[HISS] H_O in a-SnZnO (Sn:Zn = 1:1), averaged over sites, Fermi level at EC, chemical potentials from ½O2 and ½H2 (remark: a learned potential made the glass; not checked against measurements): formation energy at charge +1 = 3.61 eV
[HISS] O vacancy near the SiO2/Si0.75Ge0.25(001) interface, Si0.75Ge0.25 coherently strained to Si, within amorphous SiO2 at 5.6 Å from interface 1, bonded neighbors of site: 2 Si, EF − EV(Si0.75Ge0.25) = 0, vs. molecular O2 (remark: one site in one model; not checked against measurements): formation energy of the defect with charge q = 0 = 6.40 eV
[optB88-vdW//rev-vdW-DF2] CH3CNCH3 adsorbed on Al/Cu-terminated η2-CuAl(001) (axes b < c < a) (remark: the same calculation in rev-vdW-DF2 missed its lab check): formation energy relative to CH4(g), NH3(g) and H2(g) = 1.82 eV
[HSE06] O vacancy near the interface in Al2O3/SiO2/Si(001), 2.2 Å into the amorphous SiO2 from interface 3, the second interface of SiO2 with Al2O3, at a site bonded to 1 Al + 1 Si, Fermi level at the VBM of Si, against O2 molecules (remark: one site in one model; not checked against measurements): formation energy of the defect with charge q = +2 = 6.59 eV, formation energy of the defect with charge q = +1 = 6.61 eV, formation energy of the defect with charge q = 0 = 5.30 eV
[HSE06] a Ga vacancy near the interface of Al2O3 on In0.5Ga0.5As(110), 1.0 Å into the In0.5Ga0.5As from interface 1, the upper (110) face of In0.5Ga0.5As against Al2O3, at a site bonded to 3 As + 1 O, Fermi level at the VBM of In0.5Ga0.5As, against α-Ga (remark: one site in one model; the defect moves or rebonds away from this site; not converged with the cell's size; a hybrid's energy for a metal is a doubtful reference; not checked against measurements): formation energy of the defect with charge q = +3 = 2.12 eV
[HISS] interstitial O in amorphous Ga-Zn-O with an Ga/Zn atomic ratio of 5/1, site where it relaxes to a peroxide ion in the 0 charge state, one O coordinated to Ga at 1.92 and 2.02 Å, the other to Zn at 1.99 Å and Ga at 2.05 Å, Fermi level at the CBM, relative to ½O2 (remark: a learned potential made the glass; not checked against measurements, and a related check on crystals missed; one site in one model): formation energy at charge 0 = 1.65 eV, formation energy at charge -2 = -3.27 eV
[RPBE//rev-vdW-DF2] N adatom on Ir(100) (remark: the same calculation in rev-vdW-DF2 missed its lab check): reaction energy of formation from gaseous NH3 and gaseous H2 = 1.03 eV
[rev-vdW-DF2] adsorbed H atom on the (211) surface of Rh precovered with 1.7 CF3C(O)CHC(O)CF3 per nm², 1.78 nm² cell, hfac: hexafluoroacetylacetonate (remark: this method missed its lab check on clean surfaces; the layer has a lower arrangement that the search missed; the search may have missed a lower arrangement of the layer): formation energy referenced to gas-phase H2 = -0.54 eV
[optB88-vdW//rev-vdW-DF2] CH3CNC(CH)CH2* on Al/Cu-terminated θ-CuAl2(101) (remark: the same calculation in rev-vdW-DF2 missed its lab check): formation energy relative to CH4(g), NH3(g) and H2(g) = 5.99 eV
[r2SCAN] near-interfacial O_i defect in an a-ZrO2/a-Al2O3 stack, 2.7 Å into the amorphous Al2O3 from interface 1, bonded to 1 Al + 1 O at charge +2, bonded to 2 Al + 1 Zr at charge -2, Fermi level at the VBM of amorphous ZrO2, against O2 molecules (remark: one site in one model; not checked against measurements): formation energy of the defect with charge q = +2 = 0.13 eV, formation energy of the defect with charge q = +1 = 0.82 eV, formation energy of the defect with charge q = 0 = 1.21 eV
[RPBE//rev-vdW-DF2] SiClI2 adsorbed on the (010) surface of NiSi with mixed Ni/Si termination (lattice parameters b < a < c) (remark: the same calculation in rev-vdW-DF2 missed its lab check): E_f (vs. HCl(g), SiH4(g), HI(g), H2(g)) = -2.33 eV
[HSE06] interstitial hydrogen near the Al2O3/Ge(001) heterointerface, 0.7 Å into the amorphous Al2O3 from interface 1, the upper (001) face of Ge against Al2O3, bonded to 1 O at charge +1, bonded to 1 O at charge -1, Fermi level at the VBM of Ge, against H2 molecules (remark: one site in one model; includes a wider rearrangement of the stack; the H stays a proton, with its electrons on the stack's own atoms; its depth differs with its charge; not checked against measurements): formation energy of the defect with charge q = -1 = -0.92 eV
[optB88-vdW//rev-vdW-DF2] SiH2CH3 adsorbed on Si-terminated PtSi(011) (axes b < a < c) precovered with 3.8 CH3 per nm², A = 1.58 nm² (remark: the same calculation in rev-vdW-DF2 missed its lab check on clean surfaces): formation energy relative to CH4(g), SiH4(g) and H2(g) = -0.77 eV, adsorption energy difference from the bare surface (positive if weaker) = 0.03 eV
[HISS] Si vacancy near the interface of a Hf0.5Zr0.5O2/SiO2 stack on Si(001), 1.7 Å from interface 1 into the Si, upper (001) Si face in contact with SiO2, 4×Si bonds at the site, EF at Si valence-band top, chemical potential from Si (remark: one site in one model; the defect moves or rebonds away from this site; not checked against measurements): formation energy of the defect with charge q = +2 = 3.21 eV
[optB88-vdW//rev-vdW-DF2] CHCCHCHCC on aluminum-terminated D0₂₃-structured ZrAl3(110) (remark: the same calculation in rev-vdW-DF2 missed its lab check): reaction energy of formation from gaseous CH4 and gaseous H2 = 7.63 eV
[HSE06] interstitial O near the interface of amorphous SiO2 on amorphous InGaZnO4 (model 2), 5.1 Å into the amorphous SiO2 from interface 1, bonded to 2 Si at charge 0, Fermi level at the VBM of amorphous InGaZnO4, against O2 molecules (remark: one site in one model; the defect moves or rebonds away from this site; not checked against measurements): formation energy of the defect with charge q = 0 = 1.03 eV
[HSE06] near-interfacial O_i defect in an a-Al2O3/a-InGaZnO4 stack, host a-InGaZnO4, depth from interface 1: 4.4 Å, bonded neighbors: 2 O at q = +2, 2 Ga and 1 Zn at q = -2, Fermi level: VBM of a-InGaZnO4, reservoir: O2 molecules (remark: one site in one model; the defect moves or rebonds away from this site; not checked against measurements): formation energy of the defect with charge q = 0 = 0.67 eV
[rev-vdW-DF2] adsorbed CHC on the Mo–Si-terminated t-MoSi2(110) surface (t = tetragonal) (remark: this method missed its lab check): reaction energy of formation from gaseous CH4 and gaseous H2 = 2.66 eV
[RPBE//rev-vdW-DF2] Ti(N(CH3)2)2Cp adsorbed on Si/Ti-terminated C54-TiSi2(131) (axes a < b < c) (remark: the same calculation in rev-vdW-DF2 missed its lab check): ΔEf [Ti(s), CH4(g), NH3(g), H2(g) reference] = 8.44 eV
[HSE06] C on Si's site near the interface of SiO2 on 4H-SiC(11-20), 0.6 Å into the amorphous SiO2 from interface 2, at a site bonded to 1 C + 3 O, Fermi level at the VBM of 4H-SiC, against graphite and Si (remark: one site in one model; involves a charge that breaks a bond of the interface's own; its depth differs with its charge; not checked against measurements): formation energy of the defect with charge q = -2 = 10.73 eV
[HISS] substitutional F at the O site in a-InGaZnO with In:Ga:Zn = 1:3:6, EF = EC, relative to ½F2 and ½O2, O site with neighbors Zn (1.92 Å), Zn (1.97 Å), Ga (2.03 Å) and In (2.23 Å) in the pristine host (remark: a learned potential made the glass; not checked against measurements; one site in one model; a lower form of another sort isn't counted): formation energy at charge +1 = -0.15 eV
[r2SCAN] an O vacancy near the interface of HfO2 on Ge(001), 0.2 Å into the amorphous HfO2 from interface 2, the lower (001) face of Ge against HfO2, at a site bonded to 2 Ge + 1 Hf, Fermi level at the VBM of Ge, against O2 molecules (remark: one site in one model; not checked against measurements): formation energy of the defect with charge q = -1 = 4.03 eV, formation energy of the defect with charge q = -2 = 4.66 eV
[r2SCAN] interstitial hydrogen near the GeO2/Ge(110) heterointerface, 5.6 Å into the amorphous GeO2 from interface 2, bonded to 1 O at charge +1, bonded to 1 O at charge -1, Fermi level at the VBM of Ge, against H2 molecules (remark: one site in one model; not checked against measurements): formation energy of the defect with charge q = +1 = 0.25 eV
[r2SCAN] H_O in a-InAlO (In:Al = 2:1), averaged over sites, Fermi level at EC, chemical potentials from ½O2 and ½H2 (remark: a learned potential made the glass; not checked against measurements; some of its traps are shallow in r2SCAN, and may ionise in a larger cell; at some sites another trap is over 1 eV lower): formation energy at charge -1 = 4.90 eV